NH2 adsorbed on Ru(10-15) precovered with 0.6 cymene per nm², 1.69 nm² cell, cymene: p-cymene
functional: r2SCAN+rVV10//rev-vdW-DF2
remark: the same calculation in rev-vdW-DF2 missed its lab check on clean surfaces; the search may have missed a lower arrangement of the layer; the clean surface's cell may differ in width
ΔE_ads relative to the clean surface (positive = weaker adsorption): 0.03 eV

HI adsorbed on Cl-precovered Rh(111) with 6.0 Cl atoms per nm², A = 1.01 nm²
functional: optB88-vdW//rev-vdW-DF2
remark: the same calculation in rev-vdW-DF2 missed its lab check on clean surfaces; an adsorbed state may be short-lived
ΔE_ads relative to the clean surface (positive = weaker adsorption): -0.07 eV